Computed values

GGA-PBE predicts that Ge$_{4}$Mn$_{6}$Ni (space group No. 166) has a volume per atom of 13 Å³/atom.